{"formula": "NbCo2Si", "sg": "Fm-3m", "xc": "HSE03", "DOS near EF (about ±0.2 eV) [states/eV per atom]": 0.255, "spin polarization around the Fermi energy [%]": 85.93, "maximum atom-resolved spin moment [Bohr magnetons]": 1.530}
{"formula": "Au₃AgSn₄", "sg": "R3, no. 146", "xc": "DFT-PBEsol", "DOS near EF (about ±0.2 eV) [states/eV per atom]": 0.441}
{"formula": "Ag₅Sn₂", "sg": "P1̄, no. 2", "case": "(010) in-plane biaxial strain of -1.6%", "xc": "TM", "DOS near EF (about ±0.2 eV) [states/eV per atom]": 0.327}
{"formula": "MnRuSi₄", "sg": "P4/mmm, no. 123", "case": "keeping the MnFeSi₄ lattice", "xc": "DFT-PBEsol", "remark": "doubtful", "DOS near EF (about ±0.2 eV) [states/eV per atom]": 0.461}
{"formula": "theta-Al₂Cu", "case": "(100) in-plane biaxial strain of +2.4%", "xc": "PBEsol+D3(BJ)", "DOS near EF (about ±0.2 eV) [states/eV per atom]": 0.345}
{"formula": "VAg₃", "sg": "Pm3̄m, no. 221", "xc": "r2SCAN+rVV10", "DOS near EF (about ±0.2 eV) [states/eV per atom]": 0.492, "average electron speed at the Fermi level [10⁵ m/s]": 3.984, "spin polarization around the Fermi energy [%]": 22.41, "maximum atom-resolved spin moment [Bohr magnetons]": 2.771}
{"formula": "cubic perovskite BaBiO₃", "case": "P = 2 GPa", "xc": "DFT (r2SCAN)", "DOS near EF (about ±0.2 eV) [states/eV per atom]": 0.150}
{"formula": "Mg₂ScAs₂", "sg": "P3̄m1, no. 164", "case": "(101̄0) in-plane biaxial strain of -2%", "xc": "HSE06+D3(BJ)", "DOS near EF (about ±0.2 eV) [states/eV per atom]": 0.349, "strain energy per atom [meV per atom]": 5.533, "average in-plane normal stress (+ tensile, − compressive) [GPa]": -2.379}
{"formula": "V₅IrSi₂", "sg": "P4̄m2, no. 115", "xc": "SCAN", "DOS near EF (about ±0.2 eV) [states/eV per atom]": 0.620}
{"formula": "ScRh₂Ga₄", "sg": "R3̄m, no. 166", "xc": "DFT (r2SCAN)", "DOS near EF (about ±0.2 eV) [states/eV per atom]": 0.452, "Voigt–Reuss–Hill shear modulus [GPa]": 40.67, "Hill Young's modulus EH [GPa]": 110.9, "elastic stiffness coefficient c11 [GPa]": 220.2, "elastic stiffness coefficient c12 [GPa]": 126.3, "elastic stiffness coefficient c13 [GPa]": 77.12}
{"formula": "SrPd₂AsP₃", "sg": "Imm2, no. 44", "case": "+1.6% biaxial strain parallel to (010), zero out-of-plane strain", "xc": "r2SCAN+SOC", "DOS near EF (about ±0.2 eV) [states/eV per atom]": 0.189, "strain energy per atom [meV per atom]": 6.774, "average in-plane normal stress (+ tensile, − compressive) [GPa]": 3.192}
{"formula": "Fe4NiGa2", "sg": "R-3m", "case": "-1.5% biaxial strain in the (0001) plane", "xc": "DFT (r2SCAN)", "DOS near EF (about ±0.2 eV) [states/eV per atom]": 0.464, "spin polarization around the Fermi energy [%]": -19.38, "maximum atom-resolved spin moment [Bohr magnetons]": 2.587, "strain energy per atom [meV per atom]": 6.686, "average in-plane normal stress (+ tensile, − compressive) [GPa]": -5.754}
{"formula": "ZrTi2NbN4", "sg": "R3m", "xc": "TASK", "DOS near EF (about ±0.2 eV) [states/eV per atom]": 0.406}
{"formula": "CaLaIrZn", "sg": "Amm2, no. 38", "case": "uniaxial strain ε = -0.75% along [001]", "xc": "TM", "DOS near EF (about ±0.2 eV) [states/eV per atom]": 0.671, "average electron speed at the Fermi level [10⁵ m/s]": 3.559}
{"formula": "Pd₇Al₃", "sg": "C2/m, no. 12", "case": "(010) in-plane biaxial strain of -2.4%", "xc": "hybrid DFT (HSE06)", "DOS near EF (about ±0.2 eV) [states/eV per atom]": 0.231, "strain energy per atom [meV per atom]": 11.84, "average in-plane normal stress (+ tensile, − compressive) [GPa]": -5.692}
{"formula": "ordered Hf₀.₂Zr₀.₈Zn", "sg": "P4/mmm, no. 123", "case": "uniaxial strain ε = -0.8% along [100]", "xc": "r2SCAN+SOC", "DOS near EF (about ±0.2 eV) [states/eV per atom]": 0.249}